Computed values

* MoCl5* + B* → MoCl4* + BCl* on Mo(110) (23.2 B/nm² precoverage), 1.12 nm² cell: harmonic transition-state theory on rev-vdW-DF2 (remark: this method missed its lab check on clean surfaces' barriers; an adsorbed state may be short-lived; the barrier may be too low, as DFT didn't follow the whole path; DFT didn't follow the whole path) log10 of the backward rate constant in s⁻¹ (300 °C, per site at unit coverages) -16.6